Task: estimate the r2SCAN molecular dynamics result for the recoil ejection of Si from the surface of Si0.5Ge0.5(100)-2×1:H (one per dimer atom) after H→F exchange at 6.5 per nm² (kick along the outward normal to the Si atom and not to its ligands, which has 3 Si-F and 1 Si-Ge bonds to the surface or its ligands and lies 0.98 Å below the highest atom, 1.22 nm² cell at 0 K, one trajectory after a recoil of 5.487 eV, the departing fragment being the kicked atoms with any ligands that hung on them, less any that have broken away).
Answer: rise of the departing fragment (at 29.43 fs) 0.54 Å and rise of the departing fragment (at 58.85 fs) 1.01 Å

Q: What does r2SCAN molecular dynamics give for the recoil ejection of SiI from the surface of H-capped Si(111) (one H per first-layer Si) functionalized with 7.8 I per nm² by displacement of H (kick along the outward normal to the group SiI as a whole, which has 3 Si-Si bonds to the surface and whose Si lies 2.45 Å below the highest atom, 1.15 nm² cell at 0 K, one trajectory after a recoil of 29.07 eV, the departing fragment being the kicked atoms with any ligands that hung on them, less any that have broken away)?
A: The rise of the departing fragment (at 64.35 fs) is 3.55 Å, the rise of the departing fragment (at 74.16 fs) is 4.05 Å, the rise of the departing fragment (at 121.66 fs) is 4.53 Å and the rise of the departing fragment (at 137.27 fs) is 5.06 Å.

Q: What does r2SCAN molecular dynamics give for the recoil ejection of HfCl2 from the surface of amorphous HfO2 with 6.7 OH per 100 Å², then with 3.3 OH per 100 Å² replaced by Cl (collective outward surface-normal recoil of 19.18 eV on HfCl2 with its co-shared ligands, 5 Hf-O and 2 Cl-Hf substrate bonds, Hf 3.39 Å below the highest atom, 1.19 nm² cell, 0 K, one trajectory, ejecta = kicked atoms and ligands that came along, less those that separated) (remark: may be off, as the trajectory didn't conserve energy well; a learned potential made the glass)?
A: The rise of the departing fragment (at 14.8 fs) is 0.55 Å, the rise of the departing fragment (at 29.8 fs) is 1.04 Å, the rise of the departing fragment (at 46.3 fs) is 1.51 Å, the rise of the departing fragment (at 67.3 fs) is 2.02 Å, the rise of the departing fragment (at 88.3 fs) is 2.50 Å and the rise of the departing fragment (at 112.3 fs) is 3.01 Å.

Task: estimate the r2SCAN molecular dynamics result for the recoil ejection of Si from the surface of rearranged form of amorphous SiO2 with OH (kick along the outward normal to the Si atom and not to its ligands, which has 4 Si-O bonds to the surface or its ligands and lies 2.57 Å below the highest atom, 1.45 nm² cell at 0 K, one trajectory after a recoil of 29.8 eV, the departing fragment being the kicked atoms with any ligands that hung on them, less any that have broken away) (remark: a learned potential made the glass).
Answer: rise of the departing fragment (at 54.65 fs) 3.50 Å, rise of the departing fragment (at 66.2 fs) 4.03 Å, rise of the departing fragment (at 78.05 fs) 4.54 Å and rise of the departing fragment (at 89.71 fs) 5.02 Å